Calculated properties

Crystal; Space group; Case; Functional; Remark; Total magnetic moment per atom [μB per atom]
CdMnZnSe3; Imm2; -; PBEsol; not the ground state; 0.83
ordered Sr₀.₅Ba₀.₅RuO₃; Fm-3m; at 2 GPa; r²SCAN; -; 0.45
tetragonal PbVO₃; -; ferromagnetic (001) planes stacked antiferromagnetically; LDA; -; 0.00
VMoI₆; P-31m; -; RPBE; -; 0.53
Mo₄GaSe₄S₄; Cm; -; PBEsol; -; 0.06
MnZn₃; P6₃/mmc; -; LDA; -; 0.65
Nb₄VSe₈; P6₃/mmc; at 4 GPa; HSE06; -; 0.15
ScBi₂FeO₆; R3; (0001) plane strained biaxially by -0.5%; PBEsol; -; 0.50
FePd₂Ni₃; P4mm; -; vdW-DF; -; 0.88
KNaNiF₄; Fmm2; at 7.5 GPa; PBE; -; 0.00
Ce₂TeI₂; -; 2D form; revPBE; -; 0.45
EuSrO₂; P2/m; ε_[001] = +3.6%, uniaxial; LDA; -; 1.73